Simulation summary

We ran PBEsol on wurtzite GaN (P63mc) (+2% uniaxial strain along [1-100], other dimensions held) and found that its lowest optical phonon at the zone centre (negative if imaginary) is 138.2 cm⁻¹.
We ran PET-OMat-S (machine-learned potential) on Hf₂WCrN₂ (P4mm) and found that its lowest optical phonon at the zone centre (negative if imaginary) is 99.74 cm⁻¹.
When Ti3CN2 (C2/m) is calculated with GFN1-xTB (tight binding), the lowest optical phonon at the zone centre (negative if imaginary) is 117.8 cm⁻¹.
We ran PBEsol on Na₄CuTl₃ (P4̄m2) and found that its lowest optical phonon at the zone centre (negative if imaginary) is 33.31 cm⁻¹.
We ran PBEsol on ordered MgS₀.₅Se₀.₅ (P4̄m2) (+1.6% uniaxial strain along [001], other dimensions held) and found that its lowest optical phonon at the zone centre (negative if imaginary) is 97.92 cm⁻¹, its mean electronic relative permittivity is 4.436, its long-wavelength refractive index (mean over directions) is 2.106 and its birefringence (extraordinary less ordinary index) is 0.002.
We ran Vashishta (force field) on SiO₂ (P6₄22) (-1.6% biaxial strain in the (0001) plane) and found that its lowest optical phonon at the zone centre (negative if imaginary) is -108.3 cm⁻¹.
We ran PET-OMat-S (machine-learned potential) on Zr₃Sn₃N₈ (R3̄m) and found that its lowest optical phonon at the zone centre (negative if imaginary) is 83.77 cm⁻¹.
We ran MACE-MPA-0 (machine-learned potential) on La₂Au₄AgIn (R3̄m) (remark: doubtful: it relaxed to a cell whose proportions differ from the given one's by over 8%) and found that its lowest optical phonon at the zone centre (negative if imaginary) is 22.54 cm⁻¹.
When CdSb-type ZnSb (+1% uniaxial strain along [100]) is calculated with r2SCAN, the lowest optical phonon at the zone centre (negative if imaginary) is 41.84 cm⁻¹.
When MgCd₂ZnO₄ (Pm) is calculated with PBEsol, the lowest optical phonon at the zone centre (negative if imaginary) is 66.75 cm⁻¹.
When ordered Sc₀.₅In₀.₅N (P3m1) is calculated with PBEsol, the lowest optical phonon at the zone centre (negative if imaginary) is 121.8 cm⁻¹, the mean electronic relative permittivity is 6.943 and the long-wavelength refractive index (mean over directions) is 2.635.
When Cu₂Al₃ (P3̄m1) (+1.6% biaxial strain in the (0001) plane, other dimensions held) is calculated with EAM (force field), the lowest optical phonon at the zone centre (negative if imaginary) is 94.01 cm⁻¹.
We ran rVV10 on SnO (Pmn21) (-3% biaxial strain in the (010) plane) and found that its lowest optical phonon at the zone centre (negative if imaginary) is 92.02 cm⁻¹.
We ran PBE+D3(BJ) on ZrPtSe₄ (P2/c) (-1% biaxial strain in the (100) plane) and found that its lowest optical phonon at the zone centre (negative if imaginary) is -64.08 cm⁻¹.
We ran PBEsol on anti-Ruddlesden-Popper Ca₄P₂O and found that its lowest optical phonon at the zone centre (negative if imaginary) is 103.0 cm⁻¹.
When YScAlN₃ (P3m1) (+1.5% biaxial strain in the (0001) plane, other dimensions held) is calculated with PBEsol, the lowest optical phonon at the zone centre (negative if imaginary) is 140.2 cm⁻¹.
When InSn (P6₃/mmc) (+0.5% biaxial strain in the (11-20) plane) is calculated with MACE-MPA-0 (machine-learned potential), the lowest optical phonon at the zone centre (negative if imaginary) is 61.46 cm⁻¹.
We ran PBE on ordered Ge₀.₁₂₅Si₀.₈₇₅ (P4̄3m) (-1% uniaxial strain along [111]) and found that its lowest optical phonon at the zone centre (negative if imaginary) is 116.7 cm⁻¹.
When PdHf2 (Fm-3m) is calculated with PBE, the lowest optical phonon at the zone centre (negative if imaginary) is 130.4 cm⁻¹.
We ran PET-OMat-S (machine-learned potential) on ordered Cd₀.₅Zn₀.₅O (P3m1) (+2.25% biaxial strain in the (0001) plane) and found that its lowest optical phonon at the zone centre (negative if imaginary) is 77.89 cm⁻¹.
We ran GFN1-xTB (tight binding) on SiGe7 (P-43m) (-0.8% biaxial strain in the (111) plane) and found that its lowest optical phonon at the zone centre (negative if imaginary) is 56.77 cm⁻¹.
We ran GFN1-xTB (tight binding) on ordered Ge₀.₃₇₅Si₀.₆₂₅ (Amm2) (+2% biaxial strain in the (100) plane) and found that its lowest optical phonon at the zone centre (negative if imaginary) is 69.83 cm⁻¹.
We ran PET-OMAD-S (machine-learned potential) on NbC₂ (P6/mmm) (on the lattice of NbB2) and found that its lowest optical phonon at the zone centre (negative if imaginary) is -524.9 cm⁻¹.
When wurtzite GaSb (+1% biaxial strain in the (0001) plane, other dimensions held) is calculated with PBEsol, the lowest optical phonon at the zone centre (negative if imaginary) is 38.69 cm⁻¹.